Computed values

When the (11-20) surface of La4N2O in R-3m (9.1 Å film) is calculated with HSE06, the work function Φ is 2.56 eV.
We ran r²SCAN+D3(BJ) on the (001) surface of CsTl2NbTe4 in I-42m (13.5 Å film) and found that its IP is 5.45 eV.
When Sr4Cu4SOSe2F4 in I4mm is calculated with PBEsol (remark: doubtful), the hole effective mass (harmonic mean over directions) is 0.787 m0.
When the (100) surface of Ga2AlAs3 in C2 (12.0 Å film) is calculated with PET-OMAD-S+D3(BJ) (machine-learned potential), the surface formation energy is 1.00 J/m^2.
We ran PBEsol on Cu₂SiSSe₂ in Cmc2₁ and found that its hole effective mass (harmonic mean over directions) is 0.618 m0, its VRH shear modulus G is 32.35 GPa, its isotropic Young's modulus in the Voigt–Reuss–Hill (VRH) scheme is 85.52 GPa, its VRH Poisson's ratio is 0.322 and its polycrystalline longitudinal elastic wave velocity v_l is 4.979 km s⁻¹.
We ran HISS on the (100) face of Rh₄InSn₆ in I4̄2m (10.3 Å thick layer) and found that its work function Φ is 4.53 eV.
We ran r2SCAN on substitutional Ga on the Sb site (Ga_Sb) in A15 Ti₃Sb (25% Ga doping) and found that its unit-cell parameter a is 5.180 Å, its average distance from the impurity site to the 12 nearest atoms is 2.808 Å and its volumetric strain based on volume per atom is -1.571 %.
We ran r2SCAN on AgRh3Pt5 in Fmm2 and found that its mean bond length at the Ag site for 12-fold coordination is 2.785 Å.
When the (110) face of IrIn₃ in Pnma (8.3 Å thick layer) is calculated with PBEsol, the work function Φ is 4.19 eV.
When the (112̄0) face of Zn₄SSe₂Te in R3m (8.0 Å thick layer) is calculated with r2SCAN, the IP is 5.80 eV.
We ran PBEsol on substitutional Cr on the Mn site (Cr_Mn) (next to 4 Br and 2 S) in MnSbS₂Br in C2/m (16.7% Cr doping) (remark: doubtful: the moment doesn't fit the electron count, so bands are partly filled on this k-mesh) and found that its total spin moment per cell is 28.71 μB and its largest on-site spin moment is 4.301 μB.
We ran optB88-vdW on the (010) face of strontium disulfide in C2/c (11.2 Å thick layer) (remark: doubtful: it includes the strain energy of another functional's geometry) and found that its surface formation energy is 0.93 J/m^2.